Simulation summary

Compound  Symmetry  Case  Method  Remark  Result
monoclinic HfO₂  P2₁/c, monoclinic  carbon–strontium complex (C_O–Sr_Hf), charge -1, spin 1/2, on the O site with 3 Hf at a mean 2.08 Å, about C1 symmetry, nucleus: O with 3 Hf at 2.06 to 2.09 Å, 2.75 Å from the atom with the most spin  r2SCAN on HSE06 geometries  in a test radical the isotropic part was over 25% off the all-electron value  isotropic ¹⁷O hyperfine coupling a -15.8 MHz; axial ¹⁷O hyperfine coupling b (A∥ = a + 2b) -5.12 MHz
C on Si's site with added H near the interface of pseudomorphic Si0.75Ge0.25 on Si(001)  -  3.4 Å into the Si0.75Ge0.25 from interface 1  r²SCAN  one site in one model; one charge is only metastable; the same calculation in HSE06 missed its lab check  transition level above valence band of Si0.75Ge0.25 (+1/0) -0.24 eV
a 5-atom Co cluster on β-Si3N4(10-10) with 4.5 NH2 and 4.5 NH per nm²  -  lowest form found, unreacted with the surface  r2SCAN+rVV10  this method missed its lab check; may include a change of the surface itself; rests on an intact structure that is metastable against reacting with the surface; the program warned about an electronic state  binding energy per atom against isolated adatoms (positive if bound) 1.44 eV
clean Al(111) surface  -  band of the rock of CH3 bonded to Si (mixed with the antisymmetric Si-C stretch of CH3 bonded to Si; the 2nd highest in wavenumber of 3 such; 2 modes per cell) at the reacting site before the step SiMe3* → SiMe2* + Me* (earlier: SiMe3(NMe2) dissociates at its bond to NMe2), 1.1 nm² cell  rev-vdW-DF2  such values missed their lab check in r2SCAN+rVV10  harmonic wavenumber (intensity-weighted mean) 709 cm-1
2H-MoSe₂  -  argon in an interstitial position, with the pure elements as reservoirs  rev-vdW-DF2 with HSE06 band edges  a lower state may be missing; not converged with the cell's size; not checked against measurements  formation energy with Fermi level in mid gap 3.40 eV; most stable charge with Fermi level in mid gap 0.00 e
aqueous equilibrium [Ga(C6H4O2)2(H2O)]⁻ + C6H4O2²⁻ ⇌ [Ga(C6H4O2)3]³⁻ + H2O  -  ligand, in any protonation state: catecholate  LC-ωPBE-D3(BJ)/SMD//B3LYP-D4 with no outer waters  the same calculation in ωB97M-V/SMD missed its lab check; the method's mean absolute error on like measurements is 10.4 log units  log10 of the binding constant at 25 °C 19.7
GaEt3 adsorbed on Ge(100)-(2×1), with one Cl on each dimer atom  -  coverage 0.78 per nm², reacted: split into GaC4H10Cl (with Cl from the surface, on Cl) and C2H5 (on Ge), 1 Ga-C bond opened  ωB97M-V//r2SCAN+rVV10  not checked against measurements; other products may be lower  reactive adsorption energy from the gas (negative if exothermic) -1.91 eV
pre-reactive complex in the gas-phase reaction of MoF₅ with CH₃CH(CH₃)OH forming Mo(CH₃CH(CH₃)O)F₄ and HF  -  doublet  ωB97X-D3(BJ)  -  H-F distance (bond that the reaction forms) 2.64 Å; H-F Mayer bond order (bond that the reaction forms) 0.00